1. W$_{2}$MoO$_{9}$ in Cmmm, -1.5% uniaxial strain along [010]: PBE theoretical bandgap energy 0.2 eV
2. cadmium orthotellurate (Cd$_{3}$TeO$_{6}$) in P2$_{1}$/c, +2% biaxial strain in the (001) plane: HSE06@PBE theoretical bandgap energy 2.0 eV
3. hafnium titanate (HfTiO$_{4}$) in I-4m2, at 15 GPa: HSE06 theoretical bandgap energy 3.7 eV [expt.: HfTiO4 (orthorhombic, Pbcn): optical gap = 3.42 eV (film, as deposited, indirect allowed transition, XPS Hf:Ti 0.48:0.52, optical absorption)]
4. Ga2AlSb3 in Imm2, at 6 GPa: GLLB-SC theoretical bandgap energy 1.3 eV